First-principles data

Crystal	Case	Theory	Remark	Result
(0001) face of β-Si3N4 bearing 6.0 NH2 and 6.0 NH per 100 Å²	reaction Ga-N-H* + BCl3 → Ga-N-BCl2* + HCl (next cycle's ligand exchange; following N-H* + GaMe3 → N-GaMe2* + CH4 and then N-GaMe2* + NH3 → N-GaMe(NH2)* + CH4 and then N-GaMe(NH2)* + NH3 → N-Ga(NH2)2* + CH4; the grafted Ga is bonded to one N and one NH2 of the surface), periodic cell with a 1.50 nm² cross section	transition-state theory on rev-vdW-DF2//r2SCAN+rVV10	r2SCAN+rVV10 missed its lab check on barriers; the products lie above the transition state	log10(k_f/s⁻¹) at 100 °C starting from the adsorbed pre-reaction complex 1.8; log10(k_f/s⁻¹) at 200 °C starting from the adsorbed pre-reaction complex 4.2; log10(k_f/s⁻¹) at 300 °C starting from the adsorbed pre-reaction complex 5.8; log10(k_f/s⁻¹) at 400 °C starting from the adsorbed pre-reaction complex 6.9
Ge(100)-(2×1), with one Cl on each dimer atom	etch step (*Ge)2(*GeCl)GeCl + HF(g) → (*Ge)2GeClF + *GeHCl (HF breaking the Ge-Ge dimer bond), 1.28 nm² cell	transition-state theory on rev-vdW-DF2//r2SCAN+rVV10	r2SCAN+rVV10 missed its lab check on barriers	log₁₀[k(25 °C)/s⁻¹] for reaction from the adsorbed complex -9.9; log₁₀[k(250 °C)/s⁻¹] for reaction from the adsorbed complex -0.3
(101)-oriented alpha-cristobalite SiO2 with a silanol number of 4.9 OH/nm2 (all single silanols)	reaction O-InMe2* + H → O-InMe* + CH4 (ligand's removal by a hydrogen atom; following O-H* + InMe3 → O-InMe2* + CH4; the grafted In is bonded to one O and one OH of the surface), periodic cell with a 1.63 nm² cross section	transition-state theory on HSE06-D3(BJ)//r2SCAN+rVV10 with a CCSD(T) cluster correction	not checked against measurements; a lower path may exist; an electron probably moves, or a bond changes, on adsorption; the surface has already gained unpaired spins; this method's largest rise lies between other states	log10(k_f/s⁻¹) at 100 °C starting from the adsorbed pre-reaction complex 10.6; log10(k_f/s⁻¹) at 200 °C starting from the adsorbed pre-reaction complex 11.0; log10(k_f/s⁻¹) at 300 °C starting from the adsorbed pre-reaction complex 11.2; log10(k_f/s⁻¹) at 400 °C starting from the adsorbed pre-reaction complex 11.4
Si(111) with H termination away from the reaction site	reaction Si3H8(g) → SiH(SiH3)2* + H* (dissociative adsorption) at two neighbouring top atoms (bare Si and bare Si), 1.15 nm² slab cell	transition-state theory on rev-vdW-DF2//r2SCAN+rVV10	r2SCAN+rVV10 missed its lab check on barriers; a lower path may exist	lg(k/s⁻¹), adsorbed state → TS, at 1000 °C 12.3